First-principles data

Crystal & Space group & System & Functional & Remark & Result \\
\hline
orthorhombic PdCu$_4$ & Immm & - & r²SCAN & - & D(E) averaged from about 0.2 eV below to about 0.2 eV above E$_F$ 0.299 states/eV per atom; Hill shear modulus 50.17 GPa; Young's modulus E in the Hill approximation 136.8 GPa; Poisson's ratio from the Hill-averaged bulk and shear moduli 0.363; longitudinal sound speed in the polycrystalline material 4.883 km/s; transverse acoustic velocity v$_T$ in polycrystalline form 2.261 km/s \\
cubic LiTiPtGa & F$\bar{4}$3m & - & GGA-PBEsol & - & V/N 13.9 Å3/atom \\
monoclinic Ti$_8$CoIr & P2$_1$/m & +2.25% shear strain between [001] and [100] & LAK & - & D(E) averaged from about 0.4 eV below to about 0.4 eV above E$_F$ 1.120 states/eV per atom \\
monoclinic B$_4$N$_2$PSb & Cm & -3% biaxial strain in the (100) plane & LDA & - & computed band gap 0.00 eV \\
AuInS2 & I-42d & - & PET-OMat-S (machine-learned potential) & - & lowest optical phonon frequency at Γ (imaginary shown as negative) -32.35 cm-1 \\
C10H15N3O8 & P1 & at 4 GPa & LDA & doubtful & electron band mass 5.28 m_0 \\
monoclinic Sc$_2$PdSi$_2$ & C2/m & +2.4% uniaxial strain along [001], other dimensions held & r²SCAN & doubtful: the average over energy may be far from the value at the Fermi level itself, and can even change the other way & D(E) averaged from about 0.2 eV below to about 0.2 eV above E$_F$ 0.690 states/eV per atom \\
tetragonal Zr$_8$W & I4/mmm & -1% biaxial strain in the (001) plane & r²SCAN & - & strain component in the direction normal to (001) 1.353 % \\
KZnBi & P4/nmm & - & PET-OMAD-S+D3(BJ) (machine-learned potential) & - & lowest optical phonon frequency at Γ (imaginary shown as negative) 27.11 cm-1 \\
tetragonal Nb$_7$Ge & I4/mmm & -3% uniaxial strain along [110] & GGA-PBEsol & - & V/N 17.0 Å3/atom \\
BaScRhO6 & P-31c & -3% biaxial strain in the (0001) plane & GGA-PBEsol & doubtful & V/N 15.0 Å3/atom \\
trigonal PdNi$_6$Ag$_3$Sn$_2$ & P$\bar{3}$m1 & - & r²SCAN & - & V/N 14.0 Å3/atom \\